First-principles data

O interstitial near the SiO₂/4H-SiC(11-20) interface, within amorphous SiO₂, 0.6 Å off interface 1, attached to 2 Si in charge state q = +2, to 2 Si in charge state q = -2 by HISS (remark: one site in one model; a metastable level in HSE06; its rebonding leaves an atom further out short of a bond; not converged with the cell's size; its depth differs with its charge; the same calculation in HSE06 missed its lab check) → E_t − E_v (-1/-2), 4H-SiC 2.55 eV